First-principles data

With MACE-MPA-0 (machine-learned potential), we obtain for Ca2Lu3ScO8 (space group Cm) a bulk modulus B of 134 GPa.
Calculations on Cu9Hg2Ge (space group P4/mmm) with DFT-PBEsol yield a bulk modulus B of 145 GPa.
With PET-OMat-S (machine-learned potential), we obtain for Pd₂CdAuZn (space group Cmcm) a bulk modulus B of 115 GPa.
Calculations on Tl₂SrZn₂S₄ (space group C2/m) with DFT-PBEsol yield a bulk modulus B of 30 GPa.
Calculations on In5BP4Sb2 (space group Pm) with PET-OMAD-S (machine-learned potential) yield a bulk modulus B of 62 GPa.
Calculations on Mg₆InAl (space group P4/mmm) with PET-OMAD-S (machine-learned potential) yield a bulk modulus B of 40 GPa.
With DFT-r2SCAN, we obtain for ZrHfSi (space group I4/mmm) (keeping the ZrTiSi lattice) a bulk modulus B of 184 GPa.
Calculations on Si₃CS₈ (space group C2) with DFT-PBEsol yield a bulk modulus B of 25 GPa.
Calculations on MgCd2Sc6Al3 (space group C2/m) with MACE-MPA-0 (machine-learned potential) yield a bulk modulus B of 64 GPa.
With PET-OMat-S (machine-learned potential), we obtain for Mg3ScTe4 (space group Cmmm) a bulk modulus B of 46 GPa.
With DFT-PBEsol, we obtain for Au₂InGaTe₄ (space group I4̄2m) a bulk modulus B of 52 GPa.
Calculations on Co2NiAl2 (space group R3m) with EAM (force field) yield a bulk modulus B of 137 GPa.
With PET-OMAD-S (machine-learned potential), we obtain for Sc₄SbS₂ (space group Cmcm) a bulk modulus B of 88 GPa.
With DFT-PBEsol, we obtain for Cu₃ClI₂ (space group Imm2) a bulk modulus B of 51 GPa.
Calculations on CsNa₂Bi (space group Pmmn) with DFT-PBEsol yield a bulk modulus B of 11 GPa.
With MACE-MPA-0 (machine-learned potential), we obtain for LaY₂RhPd₂Ge₃ (space group Amm2) a bulk modulus B of 87 GPa.
Calculations on ScMn₂Ga₄ (space group I4/mmm) with DFT-PBEsol yield a bulk modulus B of 118 GPa.
Calculations on La₃AuN₃ (space group P4/mmm) with DFT-r2SCAN yield a bulk modulus B of 126 GPa.
With DFT-PBEsol, we obtain for Ba₂PbS₃ (space group P3̄m1) (keeping the Ba₂CaS₃ lattice) a bulk modulus B of 61 GPa.
Calculations on LaTi₂B₂ (space group I4/mmm) with MACE-MPA-0 (machine-learned potential) yield a bulk modulus B of 57 GPa.
Calculations on Al₇N₂P₃As₂ (space group R3m) with PET-OMAD-S (machine-learned potential) yield a bulk modulus B of 91 GPa.
With MACE-MPA-0 (machine-learned potential), we obtain for Ga₃Al₂As₂Sb₃ (space group I4̄m2) a bulk modulus B of 54 GPa.
With DFT-HSE06, we obtain for Cr₂Ni₂AgAu₃ (space group Fmmm) (remark: doubtful) a bulk modulus B of 113 GPa.
With MACE-MPA-0 (machine-learned potential), we obtain for CrNbN2 (space group Cm) a bulk modulus B of 255 GPa.